First-principles data

Task: estimate the r2SCAN+D3(BJ) result for a neutral Se vacancy defect (site 4 of 5) in trigonal PtSeTe (P3m1, trigonal) (45-atom simulation cell).
Answer: D(E) averaged from about 0.4 eV below to about 0.4 eV above EF 0.348 states/eV per atom

Q: What does r2SCAN+D3(BJ) give for Bi substituting for Se (site 2 of 4) in TaMo4S6Se4 (Cm) (1 in 8)?
A: The D(E) averaged from about 0.4 eV below to about 0.4 eV above EF is 0.310 states/eV per atom.

Q: What does r2SCAN meta-GGA give for a neutral O interstitial in Ir4Zn3Si (I4/mmm) (32-atom cell)?
A: The D(E) averaged from about 0.4 eV below to about 0.4 eV above EF is 0.295 states/eV per atom.

Q: What does r2SCAN meta-GGA give for a neutral Cu vacancy defect (13-fold site) in tetragonal Cu5ScSn2 (P4/mmm, tetragonal) (32-atom simulation cell)?
A: The D(E) averaged from about 0.4 eV below to about 0.4 eV above EF is 0.319 states/eV per atom.

Q: What does DFT (PBEsol) give for Re at the Ta position in L12 Rh3Ta (on 1 of 8 sublattice sites)?
A: The D(E) averaged from about 0.4 eV below to about 0.4 eV above EF is 0.608 states/eV per atom.

Task: estimate the BEEF-vdW result for Be at the Ni position in Cu3Au-type InNi3 (on 1 of 24 sublattice sites).
Answer: D(E) averaged from about 0.4 eV below to about 0.4 eV above EF 1.084 states/eV per atom, spin polarization ratio near the Fermi energy -19.08 %, total magnetization of the cell 3.338 μ_B and highest spin magnetic moment among all atomic sites 0.240 μ_B

Q: What does r2SCAN meta-GGA give for Nb substituting for V in V4Al5 (I4/mmm) (1 in 12)?
A: The D(E) averaged from about 0.4 eV below to about 0.4 eV above EF is 0.643 states/eV per atom.

Q: What does r2SCAN meta-GGA give for Al at the Cd position in tetragonal AsBiCd2Cs2 (P4mm, tetragonal) (on 1 of 8 sublattice sites)?
A: The D(E) averaged from about 0.4 eV below to about 0.4 eV above EF is 0.116 states/eV per atom.

Q: What does TASK give for a neutral C interstitial in tetragonal BGe2Ru2Sr (P4/mmm, tetragonal) (24-atom simulation cell)?
A: The D(E) averaged from about 0.4 eV below to about 0.4 eV above EF is 0.226 states/eV per atom.

Q: What does optB88-vdW give for a neutral H interstitial in tetragonal AlCuNb (I4mm, tetragonal) (27-atom simulation cell)?
A: The D(E) averaged from about 0.4 eV below to about 0.4 eV above EF is 0.387 states/eV per atom.

Task: estimate the SCAN+rVV10 result for Cd at the Au position (site 4 of 5) in tetragonal Au12InMg3 (P4/mmm, tetragonal) (on 1 of 24 sublattice sites).
Answer: D(E) averaged from about 0.4 eV below to about 0.4 eV above EF 0.318 states/eV per atom

Q: What does DFT-LDA give for tetragonal GaHf2In4 (P4/mbm, tetragonal)?
A: The D(E) averaged from about 0.4 eV below to about 0.4 eV above EF is 0.488 states/eV per atom.